gas-phase reaction CoCp(CO) + Si(CH3)(OSiH3)3 → Co(Si(OSiH3)3)(CH3)Cp(CO), second reactant: a molecular model of a methyl; surface modeled: a low-k organosilicate
functional: transition-state theory with Eckart tunneling on r2SCAN-D4//ωB97X-D3(BJ)
remark: not checked against measurements; another of the model's groups binds in the highest saddle, which may lie too low; needs a change of spin, so may be far slower; a path in another spin may be far faster
singlet-channel log₁₀[k∞(100 °C)/(cm³ molecule⁻¹ s⁻¹)]: -21.6
singlet-channel log₁₀[k∞(200 °C)/(cm³ molecule⁻¹ s⁻¹)]: -20.8
singlet-channel log₁₀[k∞(300 °C)/(cm³ molecule⁻¹ s⁻¹)]: -20.2
singlet-channel log₁₀[k∞(400 °C)/(cm³ molecule⁻¹ s⁻¹)]: -19.8

dehydrated amorphous SiO2 surface exposing strained silicon atoms and bearing 1.4 free OH groups per square nanometer, C atom (bonded to 3 C and Hf; one of 2 alike) of intact adsorbed Hf(MeCp)2Me(OMe), adsorbate coverage of 0.69 per nm²
functional: r2SCAN on r2SCAN+rVV10 geometries
remark: one small patch, and a learned potential made the glass; the surface is metastable, as it has a lower form
ground-state Bader charge of C: -0.13 e
net Bader charge of the core-ionized carbon atom, core-hole charge included: -1.27 e
Bader electrons gained by the adsorbate upon core-hole creation (overestimates the charge transfer): 0.08
spread of the C 1s initial-state shifts across like atoms (highest minus lowest): 0.32 eV

amorphous In-Zn oxide (In:Zn = 1:3), O atom (neighbours Zn at 1.93 Å (which has 4 O), Zn at 2.08 Å (4 O), In at 2.13 Å (4 O), In at 2.48 Å (6 O); 1.81 Å from the defect) at an O vacancy (charge +2; the missing O was bonded to 4 In; nearest metals In at 2.2 Å, In at 2.5 Å, In at 2.6 Å, In at 2.6 Å and Zn at 2.9 Å)
functional: r2SCAN with half a core hole
remark: such values missed their lab check; a learned potential made the glass
O K-edge NEXAFS onset shift referenced to the same atom without the defect: -0.15 eV
ΔE_centroid (O K-edge XAS, relative to the same atom without the defect): -0.39 eV

O vacancy near the interface of m-HfO2(001) on a-SiO2, 2.2 Å into the amorphous SiO2 from interface 1, total charge 0, reaction: among the atoms of Si-Si + a free H atom, a step that breaks Si-Si and Si-O and forms Si-H
functional: HISS + transition-state theory with a kT/h prefactor
remark: one path at one site in one model; a more direct path may be much lower; not checked against measurements
base-10 logarithm of the reverse rate constant (s⁻¹) including zero-point energy at 125 °C: -1.6
base-10 logarithm of the reverse rate constant (s⁻¹) including zero-point energy at 400 °C: 4.5

a-In-Ga-O (cation ratio In:Ga = 1:1), O atom (neighbours Ga at 1.89 Å (which has 4 O), Ga at 1.91 Å (4 O), In at 2.40 Å (5 O)), quenched structure 1 without defects, reorganized into a lower-energy form, spectrum broadened by 1 eV, energy scale aligned using the measured ZnO peak
functional: LAK with a full core hole on r2SCAN geometries
remark: such values missed their lab check; a learned potential made the glass
O K-edge absorption threshold (taken at a cross-section of 0.25 Mb): 532.11 eV
absorption-weighted mean photon energy ⟨E⟩ at the O K edge from 528 to 548 eV: 538.46 eV
E_peak (O K-edge XAS, peak 1 of 3): 533.7 eV
energy position of oxygen K-edge XANES peak 2 of 3: 536.9 eV
E_peak (O K-edge absorption, peak 3 of 3): 539.3 eV

near-interface Sn_Ga plus F in an a-Al2O3/a-InGaZnO4 stack, 0.6 Å into the a-InGaZnO4 from interface 1
functional: r2SCAN meta-GGA
remark: one site in one model; not checked against measurements
F binding energy with EF at the valence band edge of a-InGaZnO4 (free-atom reference, positive = bound): 1.25 eV
energy released on binding a free F atom, with the Fermi level at mid-gap of amorphous InGaZnO4: 2.01 eV
fluorine binding energy (positive when bound, relative to the free atom) for EF at the bottom of the conduction band of amorphous InGaZnO4: 2.76 eV

nitrogen-on-oxygen substitutional defect in InGaZnO4 (amorphous), O site, defect-free cell: d(O–Ga) = 1.86 Å, d(O–In) = 2.17 Å, d(O–Zn) = 2.18, 2.19 Å
functional: HISS
remark: a learned potential made the glass; not checked against measurements, and a related check on crystals missed; one site in one model
(1+/1-) thermodynamic transition level below the conduction band edge: 0.93 eV
(1+/1-) thermodynamic transition level above the valence band edge: 2.57 eV

dissociative electron attachment to gas-phase RuCl3 yielding RuCl2⁻ + Cl
functional: B2GP-PLYP-D3(BJ)//ωB97X-D3(BJ)
remark: not checked against measurements
0 K thermochemical limit for the reaction: -0.26 eV

solid Ga2(C7H10NO)2(Me)4 (C7H10NO has SMILES [O-]N=C1CC2CCC1C2), C2/c phase, molecular solid, 2 formula units in each primitive cell
functional: rev-vdW-DF2
mass density: 1.499 g cm⁻³
length of the unique-axis lattice vector: 8.204 Å

the gas-phase dissociative ionization e⁻ + SnCl(OH)3 → SnCl(OH)2⁺ + OH + 2 e⁻
functional: PBE0-D3(BJ)//ωB97X-D3(BJ)
remark: not checked against measurements
0 K thermochemical limit for the reaction: 11.83 eV

gas-phase ion-pair production with cation rearrangement (e⁻ + NiPr → (CH3)2CN⁺ + H⁻ + e⁻), parent molecule: isopropylnitrene
functional: CCSD(T)//ωB97X-D3(BJ)
remark: not checked against measurements
0 K thermochemical limit for the reaction: 6.67 eV

wurtzite AlN (P63mc), Mo on Al's site, charge +3, no free-carrier scattering, 1e20 defects/cm³
functional: HSE06 (partly with r2SCAN force constants) + T-matrix and Boltzmann transport
remark: the same calculation in r2SCAN missed its lab check on dopants that give free carriers; the defect's scattering is probably a little low; from a small supercell, whose images affect the defect strongly
mean inverse phonon lifetime at 2 THz from defect-induced force-constant changes alone: 0.42 ns⁻¹
mean inverse phonon lifetime at 3 THz from defect-induced force-constant changes alone: 2.1 ns⁻¹
mean inverse phonon lifetime at 4 THz from defect-induced force-constant changes alone: 6.2 ns⁻¹
mean inverse phonon lifetime at 6 THz from defect-induced force-constant changes alone: 32 ns⁻¹
mean inverse phonon lifetime at 8 THz from defect-induced force-constant changes alone: 110 ns⁻¹
mean inverse phonon lifetime at 12 THz from defect-induced force-constant changes alone: 160 ns⁻¹

the reaction SiF3I* → SiF3* + I* on Si-terminated IrSi(011) (axes b < a < c)
functional: harmonic transition-state theory on RPBE//rev-vdW-DF2
base-10 logarithm of the per-site reverse rate constant in s⁻¹ at 300 °C and unit coverages: -6.9
log10 of the reactive sticking probability at 300 °C: -13.0

bimolecular gas-phase abstraction step SiH3 + WF6 → SiH3F + WF5
functional: transition-state theory with Eckart tunneling on PBE0-D3(BJ)//ωB97X-D3(BJ)
remark: not checked against measurements; strong spin-orbit coupling is left out
log₁₀ of the rate coefficient in cm³ molecule⁻¹ s⁻¹ at 100 °C in the high-pressure limit: -15.8
log₁₀ of the rate coefficient in cm³ molecule⁻¹ s⁻¹ at 200 °C in the high-pressure limit: -15.1
log₁₀ of the rate coefficient in cm³ molecule⁻¹ s⁻¹ at 300 °C in the high-pressure limit: -14.6
log₁₀ of the rate coefficient in cm³ molecule⁻¹ s⁻¹ at 400 °C in the high-pressure limit: -14.3

gaseous V(OiPr)4
functional: ωB97M-V//PBE0-D3(BJ)
spin multiplicity of the ground state: 2

CH3N on the silicon-terminated (021) surface of C49-phase TiSi2 (lattice parameters a < c < b)
functional: rev-vdW-DF2
shortest N-Si distance (adsorbate N, surface Si): 1.77 Å
shortest N-Ti distance (adsorbate N, surface Ti): 2.17 Å
C-H bond length of the adsorbed species: 1.10 Å
C-N bond length of the adsorbed species: 1.47 Å

TiN(001)/a-HfO2/TiN(001) (+5.2 O/nm²), Ti atom (bonded to 5 N at 2.05 to 2.13 Å; 2.2 Å from the defect's centre; 2.0 Å into the electrode from the electrode's outer plane) at an N vacancy (4.3 Å into the electrode from the electrode's outer plane) in a stack
functional: r2SCAN ΔSCF
remark: atoms' shifts narrowly missed their lab check; one small model of the interface; the stack has a lower, rebuilt form; includes a wider rearrangement of the stack
Ti 2p3/2 BE (vs. EF, calibrated to one measured line): 454.83 eV
Ti 2p core-level shift relative to the mean binding energy inside the defect-free electrode: -0.22 eV

pair of bare Ru(0001) and, as its reference, amorphous Al2O3 with 7.2 OH/nm², initial uptake of tricarbonyl(trimethylenemethane)ruthenium after the inhibitor aniline (100 Pa; a layer with a one-molecule gap in each cell wherever it stays), under 10 Pa of precursor
functional: transition-state theory on r2SCAN+rVV10 (no better than guessing on published processes)
remark: this method missed its lab check on sticking probabilities; first steps on ideal surfaces, not a film's selectivity; one patch of a glass that a learned potential made; the limits are for a further step that takes 1 s or no time; the slab has a lower form; this approach missed its lab check on selectivity; uptake on Ru(0001) may be too high
log10 uptake-rate ratio, Ru(0001) over Al2O3, at 150 °C (lower bound): 8.6
upper end of the range of log10(rate on Ru(0001) / rate on Al2O3) for uptake at 150 °C: 10.9

Σ27 (115)[1-10] symmetric tilt grain boundary in L12 Al3Sc
functional: r2SCAN meta-GGA
remark: not checked against measurements
work of separation, W_sep: 2.17 J/m2

CN adlayer on the Al-terminated θ-CuAl2(001) surface, in-plane cell area 1.46 nm²
functional: optB88-vdW//rev-vdW-DF2
remark: not checked against measurements; the surface itself rearranges; may be far too high, as forms that rebuild the surface were set aside
ΔEf per adsorbate at θ = 9.6 nm⁻² (ref. CH4(g), NH3(g), H2(g)): 2.22 eV

bare W(110) slab, reaction HfCp2Me2 → Hf(C5H5)2Me* + Me* (HfCp2Me2 = bis(cyclopentadienyl)dimethylhafnium) at a full inhibitor layer of ethanol (bound by EtOH → C2H5O* + ½ H2; 6.7 per nm²), A = 1.48 nm² per cell
functional: r2SCAN+rVV10
remark: not checked against measurements; a product has no bond to the surface, and might desorb; the inhibitors move aside, over an unknown barrier
ΔEr for forming the adsorbed products from the non-interacting reactants: 0.89 eV

O on S's site in free-standing monolayer 1T-ZrS2
functional: rev-vdW-DF2
remark: not checked against measurements
zero-charge formation energy from gaseous O2 and α-S: -2.52 eV

the aqueous cleavage of the Si-Si bond of Si(OH)2-Si on an edge of a ten-atom cage cut from silicon and capped with H, as on a (100) face (a cluster model of silicon) by HF2⁻, 3 further explicit waters, etchant at 1 mol/L, associative path
functional: PBE0-D3(BJ)/SMD//B3LYP-D4
remark: this method missed its lab check; the change with temperature is unreliable
log10 of the per-bond transition state theory rate in s⁻¹ at 80 °C in 1 M etchant: 3.1

bare TiN(100), Cl atom (bonded to Ti of the surface) of adsorbed atomic Cl, coverage 0.86 per nm²
functional: RPBE ΔSCF on r2SCAN+rVV10 geometries
remark: not checked against measurements
chemical shift of the chlorine 2p3/2 binding energy relative to chlorine bonded to hydrogen in HCl vapour, corrected by adding the work function of the adsorbate-free surface: -6.65 eV

gaseous TiH2F, name: fluorodihydridotitanium
functional: ωB97M-V//ωB97X-D3(BJ)
remark: an electronic state is unsure
Ti 3d weight in the hole orbital created by vertical ionization: 69 %
Ti 4s weight in the hole orbital created by vertical ionization: 18 %
H 1s weight in the hole orbital created by vertical ionization: 7 %
residual weight of the vertically ionized orbital after projecting out the occupied free-atom shells: 5 %
hole-orbital RMS radius (vertical ionisation): 1.2 Å

amorphous Al2O3 capped with amorphous HfO2, O vacancy (charge 0; 1.9 Å into the amorphous Al2O3 from the interface; nearest its centre are Al at 1.5 Å, Al at 1.8 Å and Al at 2.2 Å) in a stack
functional: PBEsol on HSE06 geometries
remark: atoms' shifts narrowly missed their lab check; one small model of the interface
defect-induced Al 2p core-level binding-energy shift without final-state effects, for an individual atom 1.5 Å from the defect centre: -0.23 eV
defect-induced Al 2p core-level binding-energy shift without final-state effects, for an individual atom 1.8 Å from the defect centre: -0.23 eV
defect-induced Al 2p core-level binding-energy shift without final-state effects, for an individual atom 2.2 Å from the defect centre: 0.02 eV
defect-induced O 1s core-level binding-energy shift without final-state effects, for an individual atom 2.3 Å from the defect centre: 0.23 eV
defect-induced Hf 4f core-level binding-energy shift without final-state effects, for an individual atom 2.4 Å from the defect centre: -0.15 eV
defect-induced initial-state O 1s binding-energy shift for one atom 2.4 Å from the defect center (lower-valued of 2 site types at that distance): 0.10 eV

gas-phase silyl group transfer between ScBr3 and SiH4 producing Sc(SiH3)Br2 and HBr
functional: ωB97X-D3(BJ)
ΔS_rxn at 298 K and 1 bar: 28.5 J/(mol K)
reaction zero-point energy change ΔE_ZPE: -6.7 kJ/mol

TiCl4 on Ru(0001) bearing a (2×2) quarter layer of O at hcp sites, undissociated, 0.99 molecules/nm²
functional: r2SCAN+rVV10
remark: partly dissociated, with a bond stretched by over 18%; at best metastable, as a reacted form is lower in r2SCAN+rVV10; a bond of the surface opens
net Bader charge of the adsorbate: -0.19 e
change in work function on adsorption (ΔΦ): 0.53 eV

F-substituted m-ZrO2(-111), initially bare, with 6.8 O per nm² removed and 2 F added for each, removal of one surface atom as ZrF4(g), surface area of 1.33 nm² per cell
functional: HSE06//r2SCAN+rVV10
remark: not checked against measurements; an upper bound
lowest removal energy found among the sites, with any ligands supplied by the surface: 2.32 eV

a free-standing (001) film of 2 cation layers cut from non-polar orthorhombic (Pbcn) Hf0.5Zr0.5O2, indexed on a 5.0 × 5.7 × 5.2 Å cell, Hf and Zr in alternate planes, bare
functional: PBEsol on r2SCAN+rVV10 geometries
remark: not checked against measurements; the film left that phase as it relaxed, and what it became depends on the search
surface excess energy per unit area relative to the parent crystal, averaged over both sides: 1.268 J/m2
E − E(bulk monoclinic P21/c): 1261.6 meV per cation
absolute electrostatic potential energy difference between the vacuum regions on either side of the slab: 0.00 eV

amorphous In-Ga-Zn-O (In:Ga:Zn = 4:2:3), Ga atom (bonded to 4 O; 2.75 Å from the defect) at interstitial H (charge +1; as a hydroxyl; nearest metals Ga at 2.5 Å, In at 2.5 Å, In at 2.6 Å, Ga at 2.7 Å and In at 2.8 Å)
functional: r2SCAN meta-GGA
remark: not checked against measurements; a learned potential made the glass; without the cell's charged background, about 0.2 eV higher per unit of positive charge; with the core hole its sign may differ
Ga 1s binding energy shift without final-state effects, relative to the Ga average in the defect-free film: -0.45 eV
initial-state chemical shift of the Ga 1s XPS binding energy from the same atom's defect-free value: 0.16 eV

Si3H8/CoSi2(111) (Si-terminated, Si precoverage 16.1 nm⁻²), in-plane cell area 1.12 nm²
functional: r2SCAN+rVV10//rev-vdW-DF2
remark: the same calculation in rev-vdW-DF2 missed its lab check on clean surfaces
adsorption energy (negative values indicate binding): -0.48 eV
change in adsorbate binding energy from the clean surface (positive = weakened, negative = strengthened): 0.02 eV